crystal; case; method; remark; result
the gas-phase reaction Mo(MeCp)(CO)(NO) + HOSiH2OSiH2OH → MoH(OSiH2OSiH2OH)(MeCp)(CO)(NO); "second reactant: a molecular model of a pair of neighbouring silanols; surface modeled: silica"; PW6B95-D3(BJ)//ωB97X-D3(BJ); "not checked against measurements; a proton relay through the neighboring OH wasn't searched, and can be far lower"; ΔH‡ (298 K, singlet path, vs. separated reactants) -41.4 kJ/mol
the gas-phase reaction Nb(OEt)5 → Nb(OH)(OEt)4 + C2H4; -; PBE0-D3(BJ); not checked against measurements; "ΔH^‡(298 K), single step 257.6 kJ/mol; ΔS‡ (298 K, 1 bar), one step 11 J/(mol K)"
gas-phase reaction Al(OiPr)3 → Al(OH)(OiPr)2 + propene; -; ωB97M-V//PBE0-D3(BJ); not checked against measurements; "ΔH^‡(298 K), single step 258.5 kJ/mol; ΔG^‡ for one step at 298 K, 1 bar 253 kJ/mol; ΔG^‡ for one step at 500 K, 1 bar 248 kJ/mol; ΔG^‡ for one step at 700 K, 1 bar 244 kJ/mol"
gas-phase reaction HfCl3(NEtMe) → HfCl3(NHMe) + C2H4; -; PBE0-D3(BJ); not checked against measurements; "ΔH^‡(298 K), single step 318.0 kJ/mol; ΔS‡ (298 K, 1 bar), one step 1 J/(mol K)"
the gas-phase reaction InMe2(NiPr2) → InHMe2 + iPrN=CMe2; -; ωB97M(2)//PBE0-D3(BJ); not checked against measurements; ΔH^‡(298 K), single step 121.1 kJ/mol
the gas-phase reaction HfCl3(NHEt) → HfCl3(NH2) + C2H4; -; ωB97M-V//PBE0-D3(BJ); not checked against measurements; "ΔH^‡(298 K), single step 310.8 kJ/mol; ΔG^‡ for one step at 298 K, 1 bar 310 kJ/mol; ΔG^‡ for one step at 500 K, 1 bar 309 kJ/mol; ΔG^‡ for one step at 700 K, 1 bar 307 kJ/mol"
the gas-phase oxygen transfer RhCl(PF3) + N2O → RhOCl(PF3) + N2; -; PBE0-D3(BJ)//ωB97X-D3(BJ); the same calculation in ωB97M-V missed its lab check on activation energies; 298 K activation enthalpy for the triplet channel measured from the separated-reactant asymptote 68.5 kJ/mol
gas-phase reaction Nb(NEtMe)5 + NH3 → Nb(NH2)(NEtMe)4 + HNEtMe; -; ωB97M(2)//PBE0-D3(BJ); "not checked against measurements; the barrier from the reactants' complex may be much higher"; enthalpy of activation, ΔH‡, at T = 298 K for a single step, with separated reactants as the zero of enthalpy 30.4 kJ/mol